Sn3Ge2Si [I-4m2, No. 119], (100) surface plane, 4.3 Å film, hydrogen-capped by HSEsol -> ionization potential 5.29 eV
MnCoPtGa, thin film exposing the (110) face, about 8 Å thick, with Ir for the outermost Co by SOGGA -> density of states within about 0.2 eV of the Fermi level 0.546 states/eV per atom, spin polarisation near the Fermi level 7.77 %, largest spin moment on one atom 3.661 μB
half-Heusler ZrNiGe by HSE06 -> calculated smallest direct gap 1.437 eV, hole mass (harmonic mean over directions) 0.484 m_e
Zr2In [C2/m] by SOGGA (remark: doubtful: it includes the strain energy of another functional's geometry) -> formation energy -0.27 eV/atom
ScPdCu3Ni [R3m] by PBEsol -> formation energy -0.37 eV/atom
ZnSiO3 [Pnc2, No. 30], (010) surface plane, 10.8 Å film by GW (G0W0@PBEsol) -> calculated band gap 5.35 eV
MgF2 [Pbcn], (010) surface, 11.1 Å film by PBEsol -> ionization potential 8.60 eV
BaSF [C2/m, No. 12], (100) surface plane, 11.7 Å film by LDA -> ionization potential 3.50 eV